When 1H-TaS2 monolayer, free-standing, with one top-side S point vacancy and one W atom is calculated with r2SCAN+rVV10 on rev-vdW-DF2 geometries (remark: this method missed its lab check; noisy, as this method makes the sheet falsely magnetic), the energy relative to an adatom on the pristine sheet (at its deepest site) is -0.27 eV.
When a single C atom with free-standing graphene containing one Stone-Wales defect is calculated with HSE06-D3(BJ) on r2SCAN+rVV10 geometries (remark: barely checked against measurements; bonds of the sheet break open; new bonds form within the sheet), the energy relative to an adatom on the pristine sheet (at its deepest site) is -5.48 eV.
We ran rev-vdW-DF2 on r2SCAN+rVV10 geometries on In single atom + 2 V_Se (adjacent, both top layer) in free-standing 1H-WSe2 monolayer (remark: the same calculation in r2SCAN+rVV10 missed its lab check) and found that its energy relative to an adatom on the pristine sheet (at its deepest site) is -1.24 eV.
We ran rev-vdW-DF2 on r2SCAN+rVV10 geometries on a single chlorine atom on a suspended graphene membrane with one six-membered ring removed and the 6 pore-rim atoms replaced by nitrogen (remark: barely checked against measurements) and found that its energy relative to an adatom on the pristine sheet (at its deepest site) is 0.36 eV.
When one F atom on free-standing graphene with a six-atom hole (one ring) whose 6 rim atoms each carry one H is calculated with r2SCAN+rVV10 (remark: r2SCAN+rVV10 missed the one such barrier measured; the top is no saddle, but the path's highest minimum), the energy relative to an adatom on the pristine sheet (at the transition state for passing through) is -1.24 eV.